{"formula": "SnIn2S2Te2", "sg": "R3m, #160", "xc": "rVV10", "wavenumber of the lowest-lying optical phonon at the Brillouin zone centre (negative if imaginary) [cm⁻¹]": -27.69}
{"formula": "Ca2BiBr", "sg": "R-3m, #166", "case": "uniaxially strained by +1% along [0001]", "xc": "PET-OMat-S (machine-learned potential)", "wavenumber of the lowest-lying optical phonon at the Brillouin zone centre (negative if imaginary) [cm⁻¹]": 18.66}
{"formula": "In2N", "sg": "R-3m, #166", "xc": "HSE06", "wavenumber of the lowest-lying optical phonon at the Brillouin zone centre (negative if imaginary) [cm⁻¹]": 35.33}
{"formula": "NaAgAl2S4", "sg": "I-4, #82", "case": "(001) in-plane biaxial strain of +2%, no out-of-plane cell relaxation", "xc": "CHGNet 0.3.0 (machine-learned potential)", "wavenumber of the lowest-lying optical phonon at the Brillouin zone centre (negative if imaginary) [cm⁻¹]": 41.88}